crystal  space group  functional  result
Ba2MgCdAu4Zn2  C222  hybrid DFT (HSE06)  near-Fermi-level density of states (DOS, window half-width ≈ 0.4 eV) 0.398 states/eV per atom; highest Γ-point phonon frequency of the simulation cell 228.8 1/cm
TiMoS4  R3m  DFT (LDA)  average volume per atom 17 Å³ per atom